Computed values

Calculations on OsRuB4 (space group Pmm2) with r2SCAN yield an average volume per atom of 9.1 Å³/atom.
Calculations on Ge3C (space group R3m) (P = 4 GPa) with GFN1-xTB (tight binding) yield an average volume per atom of 17.9 Å³/atom.